Computed values

spinel Co₃Se₄ by MS2 => density of states N(E) averaged over approximately E_F ± 0.4 eV 0.740 states/eV per atom
AlC₂Cr₂Ti (P6₃/mmc, no. 194), +1% uniaxial strain along [0001] by DFT-PBEsol => density of states N(E) averaged over approximately E_F ± 0.4 eV 0.675 states/eV per atom, spin polarization P close to the Fermi level 13.56 %, max. atomic spin moment m_s 0.611 μ_B, strain-induced change in total energy 1.084 meV per atom, uniaxial normal stress (compression negative) 3.041 GPa
CuKS₃U (Cmcm, no. 63), +1.5% uniaxial strain along [001] by AM05 => density of states N(E) averaged over approximately E_F ± 0.4 eV 1.024 states/eV per atom, spin polarization P close to the Fermi level 97.69 %, max. atomic spin moment m_s 1.984 μ_B
Ag₆BiO₈P (R3, no. 146) by revTPSS => density of states N(E) averaged over approximately E_F ± 0.4 eV 0.459 states/eV per atom
As₂Hf₆Si (P3, no. 143) by DFT-r2SCAN => density of states N(E) averaged over approximately E_F ± 0.4 eV 0.401 states/eV per atom
O₆SnV₂ (P-31m, no. 162), spins ferromagnetic by PBEsol+SOC => density of states N(E) averaged over approximately E_F ± 0.4 eV 0.488 states/eV per atom, max. atomic spin moment m_s 0.868 μ_B, maximum magnitude of the site-projected orbital moment 0.020 μ_B
Ag₄BaMg₆ (P-6m2, no. 187), +2.25% shear strain between [11-20] and [0001] by vdW-DF-cx => density of states N(E) averaged over approximately E_F ± 0.4 eV 0.534 states/eV per atom, strain-induced change in total energy 0.561 meV per atom, tangential stress 0.396 GPa
Al₅Co₃GeIr₃ (Cmm2, no. 35) by DFT-r2SCAN => density of states N(E) averaged over approximately E_F ± 0.4 eV 0.226 states/eV per atom, spin polarization P close to the Fermi level 42.65 %, max. atomic spin moment m_s 0.880 μ_B
Ag₈In₃ (C2/m, no. 12), +2.4% shear strain between [100] and [010] by DFT-r2SCAN => density of states N(E) averaged over approximately E_F ± 0.4 eV 0.267 states/eV per atom, strain-induced change in total energy 1.793 meV per atom, tangential stress 1.200 GPa
Ge2SbTe2Se (Pm) by optB88-vdW => density of states N(E) averaged over approximately E_F ± 0.4 eV 0.262 states/eV per atom
AgMg₅ (I4/mcm, no. 140), on the lattice of AgCd5 by TM => density of states N(E) averaged over approximately E_F ± 0.4 eV 0.387 states/eV per atom
Hf4Ni4BiSb3 (Amm2) by rVV10 => density of states N(E) averaged over approximately E_F ± 0.4 eV 0.650 states/eV per atom, energy per atom referenced to the Fmm2 atomic arrangement 1.869 meV per atom
Ga₂InPt₈Ti₂Zn₃ (I4/mmm, no. 139) by r2SCAN+rVV10 => density of states N(E) averaged over approximately E_F ± 0.4 eV 0.341 states/eV per atom
Bi₃Mn₄ (C2/m, no. 12) by DFT-HSE06 => density of states N(E) averaged over approximately E_F ± 0.4 eV 0.324 states/eV per atom, spin polarization P close to the Fermi level -1.50 %, max. atomic spin moment m_s 4.259 μ_B
Ca₄Cu₅In₂Zn (Amm2, no. 38), on the lattice of Ca4ZnCu5Al2 by DFT-HSE06 => density of states N(E) averaged over approximately E_F ± 0.4 eV 0.343 states/eV per atom
YbFe2Ge2 (I4/mmm), spins alternating (001) planes by r2SCAN+rVV10 (remark: doubtful) => density of states N(E) averaged over approximately E_F ± 0.4 eV 2.312 states/eV per atom
Mg₂Si (Pnma, no. 62), +1.6% uniaxial strain along [001], other dimensions held by DFT-r2SCAN => density of states N(E) averaged over approximately E_F ± 0.4 eV 0.172 states/eV per atom, strain-induced change in total energy 2.088 meV per atom, uniaxial normal stress (compression negative) 2.118 GPa
Nb₄Ni₉Ti₂ (P-1, no. 2) by DFT-r2SCAN => density of states N(E) averaged over approximately E_F ± 0.4 eV 0.907 states/eV per atom, energy per atom referenced to the Cm atomic arrangement 0.437 meV per atom
O₄TiW (I4₁md, no. 109), +2.4% biaxial strain in the (001) plane by WC (remark: doubtful: the average over energy may be far from the value at the Fermi level itself, and can even change the other way) => density of states N(E) averaged over approximately E_F ± 0.4 eV 0.490 states/eV per atom
Ge₅SSe₅ (Cm, no. 8) by WC => density of states N(E) averaged over approximately E_F ± 0.4 eV 0.399 states/eV per atom
Nb₃S₈Ta (Imm2, no. 44), at 3 GPa by optB88-vdW => density of states N(E) averaged over approximately E_F ± 0.4 eV 0.687 states/eV per atom
F₂Fe₂O₄Sr₃ (I4/mmm, no. 139) by HSEsol (remark: doubtful: the run may have ended in a false, metastable or unconverged electronic or spin state) => density of states N(E) averaged over approximately E_F ± 0.4 eV 0.074 states/eV per atom, spin polarization P close to the Fermi level -99.63 %
Al₅GaN₅Sb (P3m1, no. 156), +1.5% biaxial strain in the (0001) plane by BEEF-vdW => density of states N(E) averaged over approximately E_F ± 0.4 eV 0.100 states/eV per atom
AuFePd₂ (P4/mmm, no. 123), spins parallel by DFT-r2SCAN => density of states N(E) averaged over approximately E_F ± 0.4 eV 0.587 states/eV per atom, spin polarization P close to the Fermi level -56.96 %, max. atomic spin moment m_s 3.485 μ_B